{"compound": "otherwise hydrogen-terminated Si(110) surface", "system": "cell's unreacted Si-H bonds (9, held in place) around the step SiH2CH3* → SiH* + CH4(g) (at two bonded surface atoms (Si-SiH2CH3 and Si-H)), 1.3 nm² surface cell", "method": "PBEsol Born charges", "remark": "not checked against measurements; rough, from few k-points", "ΣI_IR of their stretches (before the step, E ∥ surface normal) [km/mol]": 56}